1. H-covered GaN(000-1), neutral Be atom on Ga's site, H on three top atoms in four, 1.05 nm² cell: rev-vdW-DF2//r2SCAN+rVV10 (remark: r2SCAN+rVV10 missed its lab check; may include the trapping of the dopant's carrier; the polar slab has an unscreened field) segregation energy from the sixth atomic layer to the second atomic layer (negative if favourable) -0.63 eV, segregation energy from the sixth atomic layer to the fourth atomic layer (negative if favourable) 0.00 eV